crystal & system & method & remark & shortest edge of the pseudocubic cell [Å] & middle edge of the pseudocubic cell [Å] & longest edge of the pseudocubic cell [Å] \\
\hline
(Si, Sn):HfO$_2$, antipolar orthorhombic Pbca, Si/(all cations) = 3.12%, Sn/(all cations) = 3.12% & stress-free, one quasi-random Hf30SiSnO64 cell & GGA-PBEsol & not checked against measurements & 4.982 & 5.045 & 5.200 \\